Relaxed structures from a DFT study of randomly placed Pd atoms on Rh sites in Rh (Fm-3m); 5.8 per 100 lattice sites

They can include metastable forms, forms that only their symmetry keeps from distorting, and reference structures, such as a clean host or a free molecule. Many lattices were held, and may come from another functional. Learned potentials proposed many of the starting structures, and made any amorphous part.

A periodic cell (12 Pd and 196 Rh atoms), relaxed in PBEsol with the lattice free:
208
Lattice="3.7845 -9.4446 9.4455 3.7814 -7.5659 -11.3435 13.2319 5.6659 0.0047" pbc="T T T"
Rh 5.671 -7.572 -9.46
Rh 7.554 -5.685 -9.467
Rh 11.348 -5.682 -9.457
Rh 9.481 -3.82 -9.479
Rh 13.24 -3.803 -9.434
Rh 17.011 -3.787 -9.448
Rh 15.136 -1.893 -9.437
Rh 5.673 -9.459 -7.564
Rh 9.438 -9.454 -7.575
Rh 3.781 -7.563 -7.565
Rh 7.55 -7.558 -7.579
Rh 11.353 -7.572 -7.576
Rh 5.653 -5.696 -7.56
Rh 9.468 -5.671 -7.578
Rh 13.233 -5.674 -7.562
Rh 17.01 -5.684 -7.56
Pd 7.548 -3.801 -7.552
Rh 11.353 -3.803 -7.565
Rh 15.13 -3.784 -7.557
Rh 13.226 -1.9 -7.564
Rh 15.126 -0.006 -7.551
Rh 5.674 -11.361 -5.692
Rh 9.448 -11.34 -5.663
Rh 7.562 -9.467 -5.689
Rh 11.343 -9.439 -5.658
Rh 5.674 -7.56 -5.691
Pd 9.454 -7.558 -5.668
Rh 13.233 -7.568 -5.679
Rh 17.017 -7.568 -5.675
Rh 3.79 -5.675 -5.685
Rh 7.544 -5.678 -5.651
Rh 11.363 -5.667 -5.666
Rh 15.122 -5.674 -5.669
Rh 5.655 -3.786 -5.657
Rh 13.234 -3.791 -5.672
Rh 17.002 -3.791 -5.685
Rh 11.36 -1.894 -5.653
Rh 15.12 -1.916 -5.68
Rh 13.225 -0.006 -5.678
Rh 9.469 -3.811 -5.642
Rh 7.547 -1.876 -5.639
Rh 9.451 -13.241 -3.787
Rh 7.576 -11.358 -3.787
Rh 11.329 -11.346 -3.77
Rh 15.13 -11.342 -3.781
Pd 5.673 -9.459 -3.785
Rh 9.44 -9.464 -3.769
Rh 13.241 -9.438 -3.773
Rh 17.023 -9.44 -3.801
Rh 3.783 -7.565 -3.784
Rh 11.359 -7.566 -3.765
Rh 15.13 -7.559 -3.778
Rh 18.909 -7.558 -3.781
Rh 7.559 -7.546 -3.767
Rh 5.657 -5.679 -3.775
Rh 9.456 -5.657 -3.763
Rh 13.237 -5.674 -3.779
Rh 17.003 -5.69 -3.784
Rh 3.79 -3.766 -3.785
Rh 7.559 -3.796 -3.797
Rh 11.345 -3.784 -3.782
Rh 15.132 -3.78 -3.777
Rh 5.654 -1.891 -3.793
Rh 9.467 -1.891 -3.799
Rh 13.22 -1.911 -3.78
Rh 7.556 0.007 -3.79
Rh 11.353 0.001 -3.774
Pd 15.121 -0.004 -3.773
Rh 13.221 1.901 -3.778
Rh 9.449 -15.128 -1.899
Rh 11.343 -13.251 -1.905
Rh 15.12 -13.25 -1.899
Rh 7.563 -13.237 -1.895
Rh 5.677 -11.355 -1.882
Rh 9.435 -11.345 -1.915
Rh 13.258 -11.346 -1.909
Pd 17.027 -11.35 -1.895
Rh 15.122 -9.452 -1.908
Rh 7.575 -9.445 -1.877
Rh 11.341 -9.439 -1.91
Rh 18.923 -9.442 -1.895
Rh 5.678 -7.551 -1.881
Rh 9.45 -7.555 -1.898
Rh 13.221 -7.561 -1.907
Rh 17.033 -7.57 -1.906
Rh 3.807 -5.669 -1.889
Rh 7.564 -5.658 -1.884
Rh 11.346 -5.675 -1.89
Rh 15.126 -5.658 -1.905
Rh 5.66 -3.79 -1.888
Rh 9.467 -3.795 -1.888
Rh 13.226 -3.786 -1.891
Rh 17.006 -3.788 -1.877
Rh 1.896 -3.748 -1.892
Rh 3.79 -1.882 -1.889
Pd 7.564 -1.894 -1.89
Rh 11.336 -1.893 -1.889
Rh 15.123 -1.921 -1.889
Rh 5.659 0.013 -1.889
Rh 9.467 0.009 -1.887
Rh 13.207 -0.004 -1.888
Rh 11.34 1.887 -1.888
Rh 13.228 3.776 -1.889
Rh 7.565 -15.119 -0.007
Rh 9.427 -13.246 -0.022
Rh 7.571 -11.34 -0.004
Pd 11.334 -11.335 -0.024
Rh 15.123 -11.332 -0.004
Rh 5.671 -9.457 -0.006
Rh 17.035 -9.452 0.011
Rh 9.438 -9.433 -0.004
Rh 13.239 -9.436 -0.014
Rh 3.8 -7.576 -0.002
Rh 7.564 -7.562 -0.002
Rh 11.351 -7.568 -0.003
Pd 15.127 -7.555 -0.005
Rh 18.901 -7.559 -0.001
Rh 5.664 -5.673 -0.001
Rh 9.461 -5.668 -0.001
Rh 13.222 -5.659 -0.003
Rh 17.026 -5.662 0.002
Rh 3.794 -3.763 0.002
Rh 7.565 -3.793 0.022
Rh 11.348 -3.782 0.004
Rh 15.124 -3.781 0
Rh 1.886 -1.897 -0.003
Rh 5.656 -1.888 0.012
Rh 9.472 -1.895 0.009
Rh 13.222 -1.907 0
Rh 3.779 0.006 -0.001
Rh 7.562 0.005 0.013
Rh 11.351 -0.003 0.003
Pd 15.12 -0.002 -0.003
Rh 5.674 1.887 -0.005
Rh 9.457 1.893 0.004
Rh 13.217 1.903 0.006
Rh 11.359 3.761 0.003
Rh 13.227 5.664 0.005
Rh 7.57 -13.227 1.883
Rh 5.675 -11.339 1.892
Rh 9.429 -11.323 1.902
Pd 13.246 -11.335 1.902
Rh 7.564 -9.449 1.888
Rh 11.324 -9.429 1.898
Rh 15.142 -9.449 1.904
Rh 5.676 -7.566 1.887
Rh 9.455 -7.558 1.886
Rh 13.225 -7.566 1.903
Rh 17.028 -7.563 1.901
Rh 3.791 -5.672 1.9
Rh 7.564 -5.685 1.867
Rh 11.349 -5.674 1.889
Rh 15.125 -5.652 1.902
Rh 1.889 -3.766 1.903
Rh 5.656 -3.78 1.874
Rh 9.47 -3.781 1.883
Rh 13.237 -3.781 1.892
Rh 17.019 -3.781 1.893
Rh 3.778 -1.889 1.886
Rh 7.562 -1.877 1.869
Rh 11.346 -1.891 1.889
Rh 15.125 -1.902 1.908
Rh 5.668 0.003 1.894
Rh 9.456 0.002 1.889
Rh 13.222 -0.002 1.905
Rh 11.345 1.891 1.899
Rh 5.674 -13.212 3.759
Rh 7.566 -11.335 3.774
Rh 5.671 -9.448 3.782
Rh 9.446 -9.441 3.781
Rh 13.241 -9.427 3.802
Rh 3.786 -7.558 3.777
Rh 7.56 -7.551 3.773
Rh 11.347 -7.561 3.775
Rh 15.128 -7.555 3.772
Rh 5.658 -5.685 3.774
Rh 9.47 -5.698 3.762
Rh 13.237 -5.668 3.778
Rh 17.017 -5.669 3.777
Rh 3.789 -3.783 3.778
Pd 7.558 -3.783 3.768
Rh 11.355 -3.78 3.766
Rh 15.129 -3.777 3.778
Rh 9.466 -1.86 3.763
Rh 13.233 -1.894 3.78
Rh 11.343 0 3.778
Rh 15.124 -0.002 3.776
Rh 5.677 -11.341 5.665
Rh 7.561 -9.442 5.67
Rh 5.673 -7.559 5.666
Rh 9.455 -7.55 5.666
Rh 13.238 -7.553 5.669
Rh 3.78 -5.671 5.667
Rh 7.544 -5.699 5.679
Rh 11.357 -5.68 5.668
Rh 15.13 -5.666 5.661
Pd 9.458 -3.782 5.675
Rh 13.23 -3.781 5.677
Rh 17.018 -3.778 5.674
Rh 11.357 -1.874 5.668
Rh 15.127 -1.894 5.667
Rh 13.236 -5.686 7.542
Rh 15.138 -3.78 7.544
Rh 5.672 -9.448 7.556
Rh 3.782 -7.559 7.554
Rh 7.56 -7.557 7.557
Rh 11.35 -7.575 7.556
Rh 9.457 -5.685 7.569

A periodic cell (12 Pd and 196 Rh atoms), relaxed in PBEsol with the lattice free:
208
Lattice="3.7859 -7.5599 -11.3432 -11.3397 3.7856 -7.5597 7.5577 11.3396 -3.7855" pbc="T T T"
Rh 0.006 7.555 -22.671
Rh -1.865 3.778 -20.8
Rh 0.008 5.677 -20.8
Rh -5.647 -1.9 -18.874
Rh -3.759 0.015 -18.893
Rh -1.864 1.869 -18.916
Pd -3.784 3.788 -18.904
Rh 0.017 3.787 -18.919
Rh -1.869 5.702 -18.923
Rh 1.896 5.676 -18.913
Rh 0.007 7.556 -18.92
Rh -5.657 -3.774 -17.011
Rh -7.551 -1.883 -17.01
Rh -3.772 -1.889 -17.011
Rh -5.662 0.007 -17.02
Rh -1.88 0.011 -17.011
Rh -3.785 1.867 -16.994
Rh 0.021 1.88 -17.014
Rh 3.774 1.893 -17.033
Pd -1.875 3.785 -17.006
Rh 1.886 3.78 -17.017
Rh 5.653 3.812 -17.031
Rh -3.789 5.706 -16.996
Rh 0.017 5.695 -17.016
Rh 3.779 5.671 -17.015
Rh -1.899 7.547 -17.014
Rh 1.91 7.545 -17.017
Pd 0.001 9.451 -17.018
Rh -3.764 -3.777 -15.122
Pd 0.003 -3.774 -15.125
Rh -5.651 -1.891 -15.133
Rh -1.9 -1.875 -15.123
Rh 1.898 -1.87 -15.131
Rh -7.555 0.015 -15.134
Rh -3.77 0 -15.121
Rh 0.001 -0.003 -15.126
Rh 3.766 -0.01 -15.115
Rh -5.663 1.886 -15.118
Rh -1.885 1.882 -15.104
Rh 1.895 1.894 -15.126
Pd 5.661 1.895 -15.122
Rh -3.79 3.785 -15.113
Rh 0.018 3.783 -15.109
Rh 3.765 3.797 -15.124
Rh 7.578 3.805 -15.115
Rh -1.884 5.689 -15.105
Rh 1.895 5.673 -15.122
Rh 5.674 5.669 -15.122
Rh 0.007 7.549 -15.109
Rh -3.78 7.565 -15.122
Rh 3.786 7.56 -15.126
Rh -1.901 9.453 -15.113
Rh 1.909 9.451 -15.115
Rh 0.011 -5.689 -13.216
Rh -1.898 -3.778 -13.219
Rh 1.895 -3.769 -13.222
Rh -3.785 -1.885 -13.232
Rh 0 -1.877 -13.217
Rh 3.766 -1.894 -13.246
Rh -5.651 0.015 -13.232
Rh -1.884 0.004 -13.23
Rh 1.879 0.001 -13.243
Rh 5.668 -0.015 -13.246
Rh -7.541 1.873 -13.224
Rh -3.777 1.894 -13.227
Rh 0.005 1.89 -13.233
Rh 3.765 1.908 -13.231
Rh 7.575 1.906 -13.245
Rh -5.671 3.785 -13.236
Rh -1.893 3.785 -13.241
Rh 1.884 3.786 -13.236
Rh 5.667 3.798 -13.223
Rh 9.457 3.784 -13.233
Rh -3.778 5.676 -13.23
Rh 0.006 5.677 -13.232
Rh 3.779 5.675 -13.232
Rh 7.562 5.673 -13.237
Rh -5.653 7.555 -13.231
Rh -1.888 7.565 -13.232
Rh 1.895 7.564 -13.234
Rh 5.666 7.563 -13.235
Rh -3.784 9.453 -13.24
Rh 0.003 9.459 -13.242
Rh -1.906 11.333 -13.233
Rh -5.649 1.894 -11.354
Rh 5.669 1.92 -11.352
Rh 5.671 5.672 -11.35
Rh 9.432 5.667 -11.356
Rh 7.558 7.56 -11.351
Rh 1.883 -5.666 -11.32
Rh -0.002 -3.774 -11.347
Rh 3.765 -3.76 -11.312
Rh -1.89 -1.885 -11.346
Rh 1.876 -1.897 -11.339
Rh 5.677 -1.903 -11.335
Rh -7.553 0 -11.341
Rh -3.77 0.004 -11.339
Rh 0.005 0.003 -11.342
Pd 3.783 0.001 -11.331
Rh -9.459 1.885 -11.341
Rh -1.888 1.897 -11.344
Rh 1.88 1.906 -11.346
Rh -7.538 3.793 -11.349
Rh -3.773 3.787 -11.344
Rh 0.001 3.784 -11.346
Rh 3.777 3.783 -11.343
Rh 7.558 3.77 -11.347
Rh -5.658 5.677 -11.34
Rh -1.88 5.67 -11.344
Rh 1.894 5.67 -11.342
Rh -3.775 7.567 -11.342
Rh -0.002 7.565 -11.346
Rh 3.778 7.56 -11.346
Rh -5.646 9.457 -11.334
Rh -1.887 9.452 -11.349
Rh 1.891 9.451 -11.348
Rh -3.776 11.347 -11.34
Rh -0.003 11.329 -11.332
Rh -1.9 13.234 -11.332
Rh -3.778 -1.885 -9.451
Rh -0.005 -1.891 -9.453
Rh -1.887 0.004 -9.452
Rh -3.783 1.898 -9.455
Rh -0.001 1.89 -9.46
Rh -9.449 3.788 -9.453
Rh -5.654 3.799 -9.452
Rh -1.889 3.782 -9.455
Rh 5.674 3.785 -9.454
Rh -7.546 5.657 -9.452
Rh -3.775 5.671 -9.457
Rh 0 5.673 -9.457
Rh 7.567 5.67 -9.455
Rh -5.667 7.562 -9.451
Rh -1.891 7.558 -9.456
Rh 1.883 7.564 -9.463
Rh 5.67 7.557 -9.463
Rh -3.77 9.447 -9.452
Rh 3.776 9.449 -9.451
Rh -7.541 9.453 -9.47
Rh 0 9.456 -9.459
Rh -1.89 11.342 -9.453
Rh 1.887 11.34 -9.46
Rh -0.001 13.231 -9.463
Rh 1.886 -3.778 -9.445
Rh 3.78 -1.908 -9.437
Rh -5.652 -0.008 -9.45
Rh 1.874 0.002 -9.433
Rh 5.682 0.002 -9.424
Pd -7.553 1.891 -9.448
Rh 3.781 1.911 -9.44
Rh 1.883 3.783 -9.449
Rh 3.782 5.675 -9.45
Rh -1.892 -1.891 -7.565
Rh 1.885 -1.903 -7.572
Rh -3.776 -0.002 -7.558
Rh -0.015 0.001 -7.581
Rh 3.798 -0.003 -7.588
Rh -1.892 1.892 -7.568
Rh 1.887 1.904 -7.578
Rh 5.669 1.892 -7.559
Rh -3.778 3.782 -7.555
Rh -0.004 3.781 -7.568
Rh 3.779 3.767 -7.579
Rh -5.671 5.679 -7.559
Rh -1.893 5.676 -7.568
Rh 1.872 5.673 -7.581
Rh 5.684 5.672 -7.583
Rh -3.779 7.56 -7.566
Rh -0.008 7.561 -7.575
Rh 3.778 7.56 -7.597
Rh 7.561 7.558 -7.569
Rh 1.869 9.45 -7.576
Rh 5.679 9.445 -7.583
Rh -1.888 9.456 -7.567
Rh -0.006 11.347 -7.567
Rh 3.775 11.358 -7.583
Rh 1.872 13.219 -7.566
Rh -5.65 1.891 -7.548
Rh -7.551 3.795 -7.549
Rh 1.88 -3.764 -5.674
Rh -0.013 -1.906 -5.669
Rh -1.876 -0.002 -5.681
Pd 1.897 -0.003 -5.685
Rh -3.782 1.875 -5.686
Rh -0.012 1.905 -5.67
Rh 3.796 1.91 -5.669
Rh -5.681 3.783 -5.681
Rh -1.877 3.786 -5.691
Rh 1.878 3.762 -5.669
Rh -3.78 5.685 -5.689
Rh 0 5.676 -5.68
Pd 3.781 5.673 -5.683
Rh -1.89 7.566 -5.676
Rh 1.86 7.55 -5.693
Rh 5.697 7.559 -5.674
Pd 3.781 9.443 -5.684
Rh 7.559 9.452 -5.676
Rh 5.667 11.337 -5.679
Rh -0.013 -0.01 -3.784
Rh -1.898 1.878 -3.799
Rh 1.904 1.884 -3.799
Rh -0.025 3.797 -3.811
Rh 3.799 3.771 -3.781
Rh 1.876 5.686 -3.789
Rh 3.795 7.545 -3.75
Rh 5.679 9.45 -3.772
Pd -0.008 1.888 -1.886
Pd 1.893 3.779 -1.894

A periodic cell (12 Pd and 196 Rh atoms), relaxed in PBEsol with the lattice free:
208
Lattice="-0.0024 7.5602 11.3437 0.0009 -11.3403 7.5624 15.1186 -0.0024 -0.0016" pbc="T T T"
Rh 3.781 -1.892 1.89
Rh 7.564 -1.894 1.893
Pd 11.331 -1.894 1.886
Rh 15.111 -1.888 1.887
Rh 1.891 -0.001 1.887
Rh 5.67 -0.004 1.889
Rh 9.435 0.019 1.888
Rh 13.238 0.011 1.886
Rh 9.452 -5.673 3.785
Rh 13.23 -5.674 3.78
Rh 0.003 -3.794 3.765
Rh 3.782 -3.781 3.78
Rh 7.556 -3.783 3.781
Rh 11.336 -3.797 3.789
Rh 1.9 -1.889 3.76
Rh 5.666 -1.888 3.774
Rh 9.439 -1.891 3.79
Rh 13.228 -1.892 3.776
Rh 0.001 0.02 3.774
Rh 3.782 0 3.781
Rh 7.556 -0.003 3.785
Rh 11.336 0.01 3.797
Rh 1.903 1.871 3.784
Rh 5.67 1.884 3.787
Rh 9.446 1.874 3.797
Rh 13.213 1.872 3.782
Rh 5.667 -7.562 5.639
Rh 3.777 -5.668 5.638
Rh 1.871 -7.564 5.652
Rh 9.47 -7.562 5.664
Rh 13.23 -7.563 5.67
Rh 7.561 -5.658 5.653
Rh 11.343 -5.667 5.667
Rh 15.117 -5.667 5.672
Rh 1.891 -3.79 5.652
Rh 5.682 -3.776 5.652
Rh 9.448 -3.778 5.671
Rh 13.217 -3.794 5.665
Pd -0.001 -1.887 5.666
Rh 3.775 -1.875 5.653
Rh 7.561 -1.888 5.664
Rh 11.343 -1.895 5.661
Rh 1.904 0.015 5.681
Rh 5.672 -0.001 5.674
Rh 9.447 -0.001 5.68
Rh 13.211 0.011 5.676
Rh 0 1.874 5.687
Rh 3.783 1.892 5.671
Rh 7.556 1.892 5.673
Rh 11.336 1.886 5.674
Rh 1.909 3.778 5.684
Rh 5.669 3.778 5.672
Rh 13.213 3.778 5.68
Rh 9.459 -9.475 7.543
Rh 11.345 -7.561 7.544
Rh 13.217 -5.675 7.545
Rh 9.461 -5.646 7.549
Rh 9.444 -1.905 7.545
Rh 7.542 -0.001 7.55
Rh 9.441 1.904 7.549
Rh -0.002 3.771 7.539
Rh 0.004 -11.328 7.574
Rh 3.784 -11.335 7.558
Rh 1.884 -9.463 7.557
Rh 5.67 -9.479 7.557
Rh 13.23 -9.449 7.554
Rh 0.007 -7.574 7.555
Pd 3.792 -7.559 7.559
Pd 7.551 -7.565 7.553
Rh 1.878 -5.674 7.552
Rh 5.684 -5.659 7.559
Rh 0.007 -3.783 7.557
Pd 3.785 -3.785 7.559
Rh 7.551 -3.79 7.56
Rh 11.337 -3.781 7.558
Rh 1.894 -1.891 7.559
Rh 5.684 -1.881 7.556
Rh 13.215 -1.9 7.567
Rh 3.796 -0.005 7.554
Rh 11.348 0.003 7.559
Rh 15.107 0.014 7.564
Rh 1.898 1.906 7.553
Rh 5.669 1.894 7.561
Rh 13.228 1.892 7.56
Rh 3.784 3.782 7.56
Rh 7.557 3.784 7.561
Rh 11.334 3.782 7.559
Rh 15.116 -9.466 9.437
Rh 13.192 -7.578 9.436
Rh 11.349 -1.919 9.435
Rh 15.103 -1.911 9.443
Pd 9.443 -0.001 9.447
Rh 13.242 -0.001 9.439
Rh 11.349 1.917 9.439
Rh 9.445 3.776 9.448
Rh 3.784 -9.469 9.467
Rh 7.545 -9.483 9.47
Rh 11.351 -9.475 9.45
Rh 1.902 -7.579 9.451
Rh 5.679 -7.565 9.482
Pd 9.456 -7.563 9.459
Rh 3.776 -5.667 9.481
Rh 11.356 -5.654 9.454
Pd 15.111 -5.668 9.454
Rh 7.548 -5.643 9.47
Rh 1.889 -3.762 9.469
Rh 5.682 -3.778 9.47
Rh 9.448 -3.783 9.453
Rh 13.216 -3.771 9.452
Rh 3.792 -1.89 9.467
Rh 7.548 -1.903 9.453
Pd 1.887 0.004 9.46
Rh 5.668 0.001 9.455
Rh 3.794 1.904 9.455
Rh 7.544 1.906 9.451
Rh 15.105 1.911 9.45
Rh 1.905 3.763 9.457
Rh 5.665 3.782 9.451
Rh 13.217 3.769 9.451
Pd 0.002 5.667 9.453
Rh 3.775 5.666 9.455
Rh 7.557 5.664 9.454
Rh 11.341 5.668 9.459
Rh 3.778 -7.563 11.336
Pd 15.116 -7.572 11.349
Rh 3.781 -3.781 11.344
Rh 7.557 -3.781 11.347
Rh 11.336 -3.772 11.348
Rh 5.667 -1.891 11.348
Rh 13.24 -1.902 11.347
Pd 11.343 -0.001 11.35
Rh 5.669 1.892 11.345
Rh 13.239 1.899 11.346
Rh 3.783 3.78 11.346
Rh 7.554 3.781 11.342
Rh 11.334 3.758 11.33
Rh 5.667 5.667 11.346
Rh 9.431 5.67 11.33
Rh 13.226 5.672 11.342
Rh 7.546 -7.561 11.352
Rh 11.355 -7.562 11.359
Rh 1.912 -5.658 11.364
Rh 5.67 -5.669 11.354
Rh 9.452 -5.663 11.363
Rh 13.199 -5.656 11.363
Rh 0 -3.77 11.364
Rh 1.888 -1.897 11.361
Rh 9.438 -1.919 11.355
Rh 3.796 0.001 11.356
Rh 7.549 0.001 11.354
Rh 15.098 -0.002 11.358
Rh 1.893 1.9 11.359
Rh 9.43 1.913 11.356
Rh -0.001 3.763 11.355
Rh 1.903 5.669 11.357
Rh 9.445 -7.565 13.226
Rh 3.78 -5.666 13.24
Rh 7.558 -5.668 13.24
Rh 11.336 -5.669 13.241
Rh 1.893 -3.775 13.238
Rh 5.669 -3.78 13.237
Rh 9.445 -3.781 13.233
Rh 13.227 -3.778 13.236
Rh -0.001 -1.893 13.238
Rh 3.781 -1.891 13.236
Rh 7.556 -1.896 13.236
Rh 11.337 -1.905 13.249
Rh 1.892 0.001 13.23
Rh 5.671 0 13.231
Rh 9.43 -0.002 13.244
Rh -0.001 1.893 13.235
Rh 3.781 1.887 13.23
Rh 7.555 1.891 13.235
Rh 11.336 1.908 13.248
Rh 1.893 3.776 13.23
Rh 5.666 3.78 13.232
Rh 9.428 3.764 13.235
Rh 13.241 3.765 13.236
Rh 0.001 -5.655 13.252
Rh 13.239 -0.003 13.252
Rh 1.903 -5.668 15.114
Rh 5.669 -5.67 15.125
Rh 9.448 -5.667 15.124
Rh 13.216 -5.667 15.112
Rh 0.001 -3.766 15.115
Rh 3.781 -3.781 15.126
Rh 7.557 -3.785 15.125
Rh 11.336 -3.781 15.126
Rh 1.891 -1.888 15.122
Rh 5.669 -1.895 15.121
Rh 9.447 -1.893 15.121
Rh 13.227 -1.892 15.124
Rh 3.782 0.001 15.126
Rh 7.556 -0.002 15.127
Rh 11.335 -0.005 15.116
Rh 15.115 -0.003 15.12
Rh 1.887 1.888 15.12
Rh 5.666 1.892 15.121
Rh 1.901 -3.769 17.014
Rh 5.668 -3.787 17.011
Rh 9.447 -3.784 17.012
Rh 13.217 -3.77 17.012
Rh -0.002 -1.9 17.011
Rh 3.779 -1.907 16.997
Rh 7.557 -1.908 16.995
Rh 11.34 -1.896 17.009
Rh 7.553 -3.777 18.9
Rh 11.335 -3.771 18.888
